When the (101) surface of Mg4La3 (I4/mmm) (10.3 Å film) is calculated with r²SCAN-L, the computed band gap is 0.00 eV.